Simulation summary

With hybrid DFT (HSE06), we obtain for In2BiSbS6 (Pmn2_1, No. 31) (+1.5% equibiaxial strain in (100), other strain components zero) (remark: without LO-TO splitting) a highest-frequency Γ mode without LO–TO splitting of 343 1/cm. With EAM (force field), we obtain for PtAu (P6_3/mmc, No. 194) an atomic volume of 16.0 Å³/atom. Calculations on Sr2H2BrI (P4mm, No. 99) with DFT (r2SCAN) yield a minimum optical phonon frequency ω_min at the Γ point (imaginary modes negative) of 69.25 1/cm, a relative permittivity εr (electronic contribution, averaged over directions) of 3.777, a static refractive index n(0) averaged over directions of 1.943 and a ne − no of -0.006. With r²SCAN+rVV10, we obtain for WMoTe4 (R3m, No. 160) a formation energy of -0.19 eV/atom. With GAM, we obtain for In3BSbAs3 (R3m, No. 160) a formation energy of 0.17 eV/atom. Calculations on CaZrGeO5 (C2/c, No. 15) (-0.8% (001) biaxial strain) with MS-B86bl yield a theoretical lowest direct bandgap of 4.341 eV. Calculations on W4MoAl (P4/mmm, No. 123) with HISS yield a N(E) within ~0.2 eV of EF of 0.505 states/eV per atom. Calculations on Nb2TiMo (C2/m, No. 12) with DFT (LDA) yield an atomic volume of 16.2 Å³/atom. With PET-MAD-S 1.6 (machine-learned potential), we obtain for In6AlSb7 (I-4m2, No. 119) an arithmetic mean of the Voigt and Reuss shear moduli of 22.25 GPa, an E_Hill of 57.24 GPa, an elastic tensor component C11 of 79.06 GPa, an elastic tensor component C12 of 19.76 GPa, an elastic tensor component C13 of 35.28 GPa and an elastic tensor component C33 of 63.18 GPa. With hybrid DFT (HSE06), we obtain for Ta2C (R-3m, No. 166) a theoretical band gap of 0.00 eV. Experimentally, Ta2C (hexagonal) has a band gap of 0 eV (metallic, no gap). With PET-OMat-S (machine-learned potential), we obtain for AgCu2SbTe4 (I-42m) (at 6 GPa) (remark: without LO-TO splitting) a highest-frequency Γ mode without LO–TO splitting of 212 1/cm. Calculations on Ti2Te (P6_3/mmc, No. 194) with BEEF-vdW yield a formation energy of -0.24 eV/atom. Calculations on ZrAuIn (F-43m, No. 216) with TPSSh yield a theoretical lowest direct bandgap of 0.826 eV. With DFT (r2SCAN), we obtain for NiAgIn4 (P4/mmm, No. 123) (6 GPa) a N(E) within ~0.2 eV of EF of 0.333 states/eV per atom. Calculations on CdGa4Sb4Te (R3m) with DFT-PBEsol yield an atomic volume of 29.6 Å³/atom. Calculations on In4Se3 (R-3m, No. 166) (lattice fixed to that of In4Te3) with optB86b-vdW yield a N(E) within ~0.2 eV of EF of 0.482 states/eV per atom. With BLYP, we obtain for CdZn3Si2O8 (R-3m) a theoretical band gap of 2.29 eV. With DFT (r2SCAN), we obtain for Ba2CaAl2As4 (C2/m) an incompressibility of 45 GPa. Calculations on Ti3In (Pm-3n, No. 223) with DFT (LDA) yield a N(E) within ~0.2 eV of EF of 1.260 states/eV per atom. With DFT-PBEsol, we obtain for Cu4SnGeS6 (Cm, No. 8) (remark: without LO-TO splitting) a highest-frequency Γ mode without LO–TO splitting of 369 1/cm. Calculations on BaInAu2Zn (I-4m2) with r²SCAN+SOC yield a N(E) within ~0.2 eV of EF of 0.493 states/eV per atom. Calculations on Fe6ZnGe (P4/mmm) with hybrid DFT (HSE06) (remark: doubtful: it relaxed to a cell whose proportions differ from the given one's by over 8%) yield a minimum optical phonon frequency ω_min at the Γ point (imaginary modes negative) of 118.5 1/cm. With GFN1-xTB (tight binding), we obtain for In2PAs (R3m, No. 160) (+3% (0001) biaxial strain) a minimum optical phonon frequency ω_min at the Γ point (imaginary modes negative) of 21.51 1/cm. With RPA@r²SCAN, we obtain for Ti2AlSi (P4/mmm, No. 123) a formation energy of -0.46 eV/atom.